DFT results

Calculations on cupric oxide (101) (P42/mmc) (7.6 Å slab) with LDA+U yield a work function φ of 5.52 eV. In the lab, CuO (C2/c) shows a work function of 5.34 eV (photoelectric threshold of semiconductor, surface possibly not fully clean).

Calculations on YSc2N3 (010) (C2/m) (14.8 Å slab) with r2SCAN yield an ionization energy of 2.89 eV.

Calculations on TiTaSi4 (010) (Amm2) (3.5 Å slab) with PBE (remark: doubtful: it includes the strain energy of another functional's geometry) yield a surface formation energy of 2.01 J m-2.

Calculations on the (100) surface of LiFeP (P4/nmm) (9.1 Å film) with PBEsol (remark: doubtful) yield an average nearest-neighbor distance of 2.313 Å, a vertical distance between the film's topmost and bottommost nuclei of 7.345 Å and a minimum nearest-neighbour distance of 2.130 Å.